Bi2Sb2SSeTe4 (#8), -1% [001] uniaxial strain / rVV10 / strain energy 0.510 meV/atom / uniaxial tensile stress (negative in compression) -0.504 GPa
GaAgMg2Te4 (#121), +1.5% [001] uniaxial strain / AM05 / strain energy 1.155 meV/atom / uniaxial tensile stress (negative in compression) 0.389 GPa
AuIr3 (#166), +1% biaxial strain parallel to (0001) / SevenNet-0 (machine-learned potential) / strain energy 2.805 meV/atom / mean in-plane normal stress in the tension-positive convention 2.983 GPa
AlGaB2N4 (#160), +1% biaxial strain parallel to (0001) / DFT (r2SCAN) / strain energy 2.691 meV/atom / mean in-plane normal stress in the tension-positive convention 5.533 GPa
aluminium monoxycarbide (Al2CO) (#115), (001) plane strained biaxially by +2%, remaining dimensions unchanged / DFT (r2SCAN) / strain energy 11.05 meV/atom / mean in-plane normal stress in the tension-positive convention 7.877 GPa
BeZnSeTe (Pmm2), +1.2% uniaxial strain along [001] / DFT-PBEsol / strain energy 0.599 meV/atom / uniaxial tensile stress (negative in compression) 0.766 GPa
rock-salt SnTe (Fm-3m), +2% uniaxial strain along [110] / DFT (LDA) / strain energy 2.325 meV/atom / uniaxial tensile stress (negative in compression) 1.225 GPa
Al2BaSe2Te2 (#66), +2% [100] uniaxial strain / PET-OMAD-S (machine-learned potential) / strain energy 2.247 meV/atom / uniaxial tensile stress (negative in compression) 1.153 GPa
AlSc6N7 (#71), +1.6% biaxial strain parallel to (001) / DFT (r2SCAN) / strain energy 8.652 meV/atom / mean in-plane normal stress in the tension-positive convention 7.700 GPa
C (Fd-3m), -1.5% uniaxial strain along [110] / PET-OMat-S (machine-learned potential) / strain energy 4.675 meV/atom / uniaxial tensile stress (negative in compression) -17.44 GPa
Ga2BN2P (Imm2), +2% uniaxial strain along [001] / N12 / strain energy 3.414 meV/atom / uniaxial tensile stress (negative in compression) 4.968 GPa
I2Br (C2), +1% uniaxial strain along [010] / rVV10 / strain energy 0.026 meV/atom / uniaxial tensile stress (negative in compression) 0.022 GPa
zinc tin diphosphide (ZnSnP2) (#115), +2% biaxial strain parallel to (001) / DFT-PBEsol / strain energy 5.661 meV/atom / mean in-plane normal stress in the tension-positive convention 2.054 GPa
TlSe-type InGaTe2 (I4/mcm), -2% biaxial strain in the (110) plane / PET-MAD-S 1.6 (machine-learned potential) / strain energy 3.577 meV/atom / mean in-plane normal stress in the tension-positive convention -0.979 GPa
MgZnO2 (P3m1), -1% biaxial strain in the (0001) plane / rigid-ion Morse (force field) / strain energy 1.210 meV/atom / mean in-plane normal stress in the tension-positive convention -1.671 GPa
Al2B3N5 (#160), -0.75% biaxial strain parallel to (0001) / PET-MAD-S 1.6 (machine-learned potential) / strain energy 1.852 meV/atom / mean in-plane normal stress in the tension-positive convention -5.262 GPa